We ran r2SCAN+rVV10 on Hg3I (space group Cmmm) and found that its average volume per atom is 30.9 Å^3/atom.
We ran r2SCAN meta-GGA on KAg2As (space group P4/nmm, tetragonal) and found that its average volume per atom is 27.2 Å^3/atom.